Q: What does DFT-PBEsol give for Ge<sub>7</sub>Si (Cm) (under uniaxial strain of +0.75% in the [100] direction)?
A: The computed smallest direct gap is 0.170 eV.

Task: estimate the evGW0@r²SCAN result for Y₂InGaAl₃N₇ (#8).
Answer: computed smallest direct gap 3.026 eV

Q: What does PBE0-1/3 give for Ba<sub>4</sub>Au<sub>2</sub>SbP (P2/m)?
A: The computed smallest direct gap is 1.642 eV.

Q: What does DFT-HSE06 give for CaMgGe (P-62m) (+2.4% uniaxial strain along [0001], other dimensions held)?
A: The computed smallest direct gap is 0.151 eV and the median energy of the optical transitions is 2.413 eV.